| Compound | Case | Theory | Remark | Result |
|---|---|---|---|---|
| O vacancy plus Cl close to the interface between SiO$_{2}$ and a polar face of GaN | amorphous SiO$_{2}$ on GaN(0001) (Ga face), interface no. 1, 0.7 Å from the interface into the SiO$_{2}$ | r²SCAN | one site in one model; not checked against measurements | binding energy of Cl relative to a free Cl atom (positive if bound), charge state +1 before and after binding 4.63 eV; binding energy of Cl relative to a free Cl atom (positive if bound), charge state 0 before and after binding 3.24 eV; Cl binding energy E$_{b}$ (free-atom reference, E$_{F}$ at the GaN VBM, positive = bound) 3.26 eV; Cl binding energy E$_{b}$ (free-atom reference, positive if bound, E$_{F}$ at GaN midgap) 4.43 eV |
| regular Si-Si bond plus added chlorine in the near-interface region of SiO$_{2}$-covered Si(001) (model 2) | 1.9 angstroms inside the silicon from interface 1 | r²SCAN | one site in one model; the defect moves or rebonds away from this site; its rebonding leaves an atom further out short of a bond; not checked against measurements | binding energy of Cl relative to a free Cl atom (positive if bound), charge state 0 before and after binding 1.83 eV |
| near-interfacial V_O defect with one Cl atom added, a-HfO$_{2}$ on a-SiO$_{2}$ | 2.7 Å into the a-HfO$_{2}$ from interface 1 | HSE | one site in one model; not checked against measurements | binding energy of Cl relative to a free Cl atom (positive if bound), charge state +1 before and after binding 3.20 eV; binding energy of Cl relative to a free Cl atom (positive if bound), charge state 0 before and after binding 3.09 eV; E$_{bind}$ of Cl (isolated-atom reference, positive = stable against loss of the atom), E$_{F}$ at the amorphous HfO$_{2}$ CBM 4.81 eV |
| O vacancy with added Cl near the interface of orthorhombic Hf$_{0.5}$Zr$_{0.5}$O$_{2}$(100) on amorphous Al$_{2}$O$_{3}$ | 0.7 Å into the a-Al$_{2}$O$_{3}$ from interface 1 | r²SCAN | one site in one model; a lower structure may be missing; not checked against measurements | binding energy (positive if bound) relative to a free Cl atom (Fermi level at the VBM of orthorhombic Hf0.5Zr0.5O2) -0.53 eV; binding energy (positive if bound) relative to a free Cl atom (Fermi level at mid-gap of orthorhombic Hf0.5Zr0.5O2) 1.69 eV |